transition-state theory on r2SCAN+rVV10 (no better than guessing on published processes) gives the initial uptake of bis(ethylcyclopentadienyl)ruthenium after the inhibitor CF3COOH (100 Pa; a full layer wherever it stays) on clean TiN(100) vs. amorphous Si3N4 (4.3 NH2/nm², 4.3 NH/nm²) (p_precursor = 10 Pa) (remark: this method missed its lab check on sticking probabilities; first steps on ideal surfaces, not a film's selectivity; one patch of a glass that a learned potential made; the slab has a lower form; this approach missed its lab check on selectivity; uptake on Si3N4 may be too high; uptake on TiN(100) may be too low) a log10 of the uptake rate on TiN(100) over that on Si3N4 at 150 °C of -1.8, a log10 of the uptake rate on TiN(100) over that on Si3N4 at 250 °C of -1.4 and a log10 of the uptake rate on TiN(100) over that on Si3N4 at 350 °C of -1.0.